First-principles data

crystal; symmetry; system; method; remark; result; measured
Mn₂STe; P3m1; using the Cd₂STe cell parameters; GGA-PBEsol; -; "avg. NN distance r_NN 2.564 Å; average Mn-site bond length (4 nearest neighbors) 2.669 Å"; -
Ca₁₀As₅ClBr₄; R-3m; -; GGA-PBE; -; m_e* 0.27 m_e; -
Sn₂MgCdO₆; R3; biaxially strained by -2.4% in the (11-20) plane; HSE; doubtful: it includes the strain energy of another functional's geometry; strain energy per atom -0.131 meV/atom; -
CuIrW₂; Pmm2; -; PET-OMat-S (machine-learned potential); -; V/N 14.7 Å³/atom; -
ZrHf₂Se₆; P-31m; under 6 GPa; PET-MAD-S 1.6+D3(BJ) (machine-learned potential); -; lowest zone-center optical phonon frequency (negative if imaginary) 62.83 1/cm; -
ZnSr₂S₃; Pnma; +2.4% biaxial (001) strain at constant perpendicular cell length; HSE06@PBE; -; theoretical energy band gap 3.31 eV; -
Zn₂Mn₆BN; P4/mmm; -; r²SCAN; -; net magnetization 1.89 Bohr magnetons per atom; -
Ti₇C₂N₅; C2/m; C2/m ordered phase, 48% dissimilar pairs; GGA-PBE; -; V/N 9.7 Å³/atom; -
Ti3ZrO8; P-4m2; -; GGA-PBEsol; -; "calculated density 5.029 g/cc; avg. NN distance r_NN 1.933 Å; unit cell dimension a 3.417 Å; unit-cell parameter c 10.26 Å; average Ti-site bond length (4 nearest neighbors) 1.915 Å"; -
MgAg6Cl8; Fm-3m; +0.8% biaxial strain in the (110) plane; GFN1-xTB (tight binding); -; theoretical smallest direct gap 1.946 eV; -
Sn₆SSe₂Te₃; C2; -; GGA-PBE; -; enthalpy of formation -0.33 eV atom⁻¹; -
GaAgO₂; R3m; -; SevenNet-0 (machine-learned potential); doubtful: it includes the strain energy of another functional's geometry; enthalpy of formation -0.95 eV atom⁻¹; -
chalcopyrite SnZnAs₂; I-42d; -; SevenNet-l3i5 (machine-learned potential); -; "G_VRH 17.91 GPa; VRH Young's modulus 47.99 GPa; second-order elastic constant C11 66.83 GPa; second-order elastic constant C12 42.52 GPa; second-order elastic constant C13 40.49 GPa; second-order elastic constant C33 68.69 GPa"; Young's modulus 98 GPa
GaLiCs₂H₄F₂; C2/m; uniaxial strain ε = -1% along [001]; DFT-LDA; -; "strain energy per atom 0.349 meV/atom; axial stress under uniaxial loading (tensile positive) -0.774 GPa"; -
Ga2SbAs; F-43m; -; HSE; -; theoretical energy band gap 0.17 eV; GaAs0.5Sb0.5 (alloy, F-43m): band gap 0.81 eV
NiBr₂; R-3m; -; PBE+D3(BJ); -; "unit cell dimension a 3.639 Å; unit-cell parameter c 18.14 Å; calculated density 5.232 g/cc; avg. NN distance r_NN 2.528 Å; shortest Ni nearest-neighbour distance 2.528 Å; maximum distance from Ni to its first-shell neighbors 2.528 Å"; a = 3.73, c = 18.34 Å (C19), density 5.098 g/cm³ (300 K)